Calculations on CClP (I4mm) (at 1.5 GPa) with MS2 yield a theoretical band gap of 3.10 eV.